DFT results

compound & case & theory & remark & enthalpy minus the summed enthalpies of the isolated reactants, all at 298 K [kJ mol⁻¹] \\
\hline
post-reaction complex of the ligand exchange PtF$_{6}$ + SiH$_{2}$Cl$_{2}$ → PtHF$_{5}$ + SiHCl$_{2}$F in the gas phase & triplet state & PW6B95-D3(BJ)//ωB97X-D3(BJ) & not checked against measurements; strong spin-orbit coupling is left out & -236.0 \\
gas-phase adduct of RhH(CO)$_{3}$ with CH$_{3}$CH$_{2}$I preceding oxidative addition to form RhH(C$_{2}$H$_{5}$)I(CO)$_{3}$ & S = 0 & r²SCAN-D4//ωB97X-D3(BJ) & not checked against measurements & -41.8 \\